DFT results

Formula, Space group, System, Theory, Computed band gap [eV]
Ti2Pt2InSb, I-42d, -, HSE06, 1.32
monoclinic NiIrY2 (0 1 0), "P2_1/m, monoclinic", film thickness 4.1 Å, vdW-DF, 0.00